DFT results

* (001)Si/HfSiO4 structure, O atom (bonded to 2 Si at 1.67 to 1.68 Å with an angle of 139°; 1.7 Å from the defect's centre; at the interface) at a Si dangling bond (backed by two Si and one O) (charge 0; spin moment 1 μB; 0.7 Å into the Si from the interface) in a stack: PBEsol ΔSCF on HSE06 geometries (remark: atoms' shifts narrowly missed their lab check; one small model of the interface) initial-state contribution to the O 1s core-level shift relative to the mean line position inside defect-free amorphous HfSiO4 0.60 eV, final-state contribution to the O 1s core-level shift relative to the mean line inside defect-free amorphous HfSiO4 -0.78 eV